{"formula": "lanthanum oxide (0001) [P-3m1]/lithium cyanamide (213) [I4/mmm] junction", "xc": "r2SCAN+rVV10", "interfacial work of separation [J/m²]": 0.803, "smallest cross-interface atomic separation [angstrom]": 1.91, "interface dipole Δ [eV]": -0.637}
{"formula": "indium niobate (110) [P2/c]/indium arsenide (110) [F-43m] stack", "xc": "r2SCAN+rVV10 with HSE06 band edges", "valence-band offset (film minus the substrate) [eV]": -2.86, "conduction-band offset (film minus the substrate) [eV]": 1.72}
{"formula": "tetragonal SiS2", "sg": "I-42d", "xc": "r²SCAN", "shear modulus [GPa]": 22, "Young's modulus [GPa]": 53}
{"formula": "I4/mmm MoSi2(101) on I4/mmm La2O2Te(101)", "xc": "r2SCAN+rVV10 with HSE06 band edges", "remark": "this method failed a lab check: a barrier's change between two metals on one substrate", "Schottky barrier Φn [eV]": 2.67, "Schottky barrier Φp [eV]": -0.0493}
{"formula": "Im-3m Mo(110) on P63mc PbI2(0001), fit 2", "xc": "r2SCAN+rVV10", "smallest cross-interface atomic separation [angstrom]": 2.77, "interface dipole Δ [eV]": 0.299}
{"formula": "RbLuO2(0001) [R-3m]/yttrium oxyfluoride (0001) [R-3m] stack", "xc": "r2SCAN+rVV10 with HSE06 band edges", "valence-band offset (film minus the substrate) [eV]": 5.22, "conduction-band offset (film minus the substrate) [eV]": 3.73}
{"formula": "Cu3Sn(001) [Pmmn]/holmium monotelluride (100) [Fm-3m] junction", "xc": "r2SCAN+rVV10", "interfacial work of separation [J/m²]": 1.46, "smallest cross-interface atomic separation [angstrom]": 2.87, "junction contact potential [eV]": 1.31}
{"formula": "P2/c LuTaO4(010) on Fm-3m Na2O(111)", "xc": "r2SCAN+rVV10 with HSE06 band edges", "valence-band offset (film minus the substrate) [eV]": -4.28, "conduction-band offset (film minus the substrate) [eV]": -2.17}
{"formula": "ruthenium(10-11) [P6_3/mmc]/boron arsenide (110) [F-43m] junction", "xc": "r2SCAN+rVV10", "smallest cross-interface atomic separation [angstrom]": 2.09, "interface dipole Δ [eV]": 0.102}
{"formula": "Be-doped Ni at 600 K", "xc": "r²SCAN", "free energy of grain boundary segregation [eV]": -0.396, "segregation energy at the most favourable site [eV]": -0.527, "volume misfit of the solute atom [Å³]": -2.74}
{"formula": "magnesium(10-10) [P6_3/mmc]/Nb3Pt(100) [Pm-3n] junction, lattice match 2", "xc": "r2SCAN+rVV10", "interfacial work of separation [J/m²]": 3.01, "smallest cross-interface atomic separation [angstrom]": 2.53, "junction contact potential [eV]": -0.808}
{"formula": "ruthenium diarsenide (001) [Pnnm]/lithium peroxide (0001) [P6_3/mmc] stack", "xc": "r2SCAN+rVV10 with HSE06 band edges", "valence-band offset (film minus the substrate) [eV]": 0.569, "conduction-band offset (film minus the substrate) [eV]": -2.79}